{"compound": "cyclic adsorbate cyclo[CH2CH2CH2CHCHCH] on a Rh(111) slab", "method": "rev-vdW-DF2", "remark": "this method missed its lab check", "energy of formation from CH4(g) and H2(g) [eV]": 3.86}
{"compound": "H2O on clean amorphous Al2O3", "system": "non-dissociative adsorption, θ = 0.90 nm⁻²", "method": "rev-vdW-DF2//r2SCAN+rVV10", "remark": "not checked against measurements; one small patch, and a learned potential made the glass; at best metastable, as a reacted form is lower in r2SCAN+rVV10", "Ead (negative values indicate attraction to the surface) [eV]": -1.19}
{"compound": "P42/nmc tetragonal HfO2, Gd on 6.25% of cation sites, compensating O vacancies on 1.56% of O sites", "system": "Hf30Gd2O63 SQS supercell, one configuration, matched to the polar phase's (001) plane at +2% biaxial strain, own lowest-energy orientation", "method": "r2SCAN+rVV10", "remark": "not checked against measurements; the tetragonal cell is distorted, and is tetragonal only on average", "shortest pseudocubic lattice parameter [Å]": 5.076, "intermediate pseudo-cubic cell parameter [Å]": 5.137, "largest of the three pseudocubic cell lengths [Å]": 5.356}
{"compound": "ion-pair production in the gas phase (e + SnH(NH2)2 → Sn(NH2)2⁺ + H⁻ + e)", "method": "PBE0-D3(BJ)//ωB97X-D3(BJ)", "remark": "not checked against measurements", "minimum energy thermochemically required for the reaction at 0 K [eV]": 8.84}
{"compound": "AlNi", "space_group": "Pm-3m", "system": "substrate-free layer, 1.07 nm thick, parallel to the (111) plane, 13 atomic planes, Al termination on each side, ordered F adsorption on the top surface at 7.1 atoms nm⁻², [1-21] transport at 300 K", "method": "PBEsol on rescaled r2SCAN geometries", "remark": "not checked against measurements", "ballistic electrical conductance per unit transverse length [G₀/nm]": 9.53, "area-normalized ballistic conductance [×10¹⁵ S/m²]": 0.687, "ballistic conductance per unit area relative to bulk": 0.655, "conductivity ratio σ/σ_bulk assuming equal, constant relaxation times": 0.536, "ballistic conductance normalized to the clean-film value in the same crystallographic direction": 1.01}
{"compound": "bare Ru(0001)", "system": "band of the antisymmetric C-H stretch of CH3 bonded to N (2 modes per cell) at the reacting site before the step NMe2* + H* → HNMe2 (earlier: HNMe2 dissociates at a bond to H), 1.0 nm² cell", "method": "PBEsol", "average length of the bonds undergoing the stretching vibration [Å]": 1.108}
{"compound": "N dangling bond (backed by two Si) near the interface of Si3N4 on the polar faces of Al0.25Ga0.75N", "system": "4.8 Å into the amorphous Si3N4 from interface 2, the N face, (000-1), of Al0.25Ga0.75N against Si3N4, total charge 0, reaction: N• + H2 → N-H + H", "method": "HISS", "remark": "one path at one site in one model; not checked against measurements", "energy barrier from the initial state to the transition state [eV]": 0.17, "energy of the transition state relative to the final state [eV]": 0.62, "reaction energy, ΔE [eV]": -0.45}
{"compound": "Mo_Nb in a-Ni60Nb40", "system": "arithmetic mean over sites", "method": "r2SCAN", "remark": "not checked against measurements; a learned potential made the glass; only 2 sites gave a value; sites were chosen for an easy hop of the host's atom", "energy barrier for hopping into an adjacent Nb vacancy [eV]": 1.19}
{"compound": "gas-phase dissociative ionization e⁻ + TeCl(NEtMe) → Te(NEtMe) + Cl⁺ + 2 e⁻", "method": "r2SCAN-D4//ωB97X-D3(BJ)", "remark": "not checked against measurements", "minimum energy thermochemically required for the reaction at 0 K [eV]": 15.75}
{"compound": "non-crystalline InGaZnO4 formed by cooling at 270 kelvin per picosecond", "system": "O atom (neighbours Zn at 1.88 Å (which has 4 O), Zn at 1.92 Å (4 O), Zn at 1.98 Å (4 O), Zn at 2.14 Å (5 O); 3.51 Å from the defect) at an O vacancy (charge 0; the missing O was bonded to 1 In, 1 Ga and 2 Zn; nearest metals Zn at 1.7 Å, Zn at 1.7 Å, Ga at 1.7 Å, In at 2.4 Å and In at 3.4 Å), smeared by 1 eV, energy axis anchored to the peak position measured for ZnO", "method": "r2SCAN with a full core hole", "remark": "not checked against measurements; a learned potential made the glass; includes a lasting rearrangement of the glass", "O K-edge XAS peak cross-section (1st of 3 peaks) [Mb]": 1.13, "O K-edge absorption cross section at the 2nd of 3 peaks [Mb]": 0.80, "σ_peak (O K-edge XAS, peak 3 of 3) [Mb]": 0.46}
{"compound": "polar o-HfO2 (Pca21) with 12.5% Y on the cation sublattice, 3.12% compensating vacancies on the O sublattice and sequential dopant filling of neighboring cation planes normal to the a axis", "system": "no external stress, supercell composition Hf28Y4O62", "method": "PBEsol", "remark": "not checked against measurements", "orientationally averaged ε∞": 4.98}
{"compound": "wurtzite GaN", "space_group": "P63mc", "system": "Sc–Mg defect pair (Sc_Ga–Mg_Ga), charge -1, Cs symmetry, local vibrational mode: the 3rd highest of 3, in a phonon gap", "method": "PBEsol at r2SCAN's lattice", "remark": "its lab check passed, but had no case like this", "ν_harm [cm⁻¹]": 357}
{"compound": "alpha-quartz SiO2", "space_group": "P3221", "system": "vacancy–F defect pair (V_Si–F_O), charge -2, spin 1/2, about C1 symmetry, nucleus: O with 2 Si at 1.61 to 1.81 Å, part of the defect, 3.88 Å from the atom with the most spin", "method": "HSE06", "remark": "HSE06, which gave the structure, may spread the hole too far", "smallest-magnitude principal value of the ¹⁷O hyperfine tensor [MHz]": 0.19, "oxygen-17 hyperfine interaction tensor eigenvalue with the middle absolute value [MHz]": -0.21, "¹⁷O A-tensor eigenvalue of largest magnitude [MHz]": 0.23, "core-polarisation term of the isotropic ¹⁷O HFCC [MHz]": -0.01}
{"compound": "gaseous ReF5", "system": "name: rhenium pentafluoride", "method": "CCSD(T)//ωB97X-D3(BJ)", "remark": "not checked against measurements; a large triples correction", "vertical ionization energy [eV]": 10.70}
{"compound": "gaseous RhCl(CO)⁺", "system": "doublet, cation of: carbonylchlororhodium", "method": "ωB97X-D3(BJ)", "Hirshfeld charge on Rh [e]": 0.79, "Hirshfeld charge on Cl [e]": -0.04, "net Hirshfeld charge on coordinated CO [e]": 0.24, "Hirshfeld spin population on the Rh atom": 1.00, "Hirshfeld spin population on the Cl atom": -0.02, "Hirshfeld spin population of the CO ligand": 0.02}
{"compound": "gas-phase dissociative ionization e⁻ + ZnMe(OH) → ZnMe⁺ + OH + 2 e⁻", "method": "B2GP-PLYP-D3(BJ)//ωB97X-D3(BJ)", "remark": "not checked against measurements", "minimum energy thermochemically required for the reaction at 0 K [eV]": 11.59}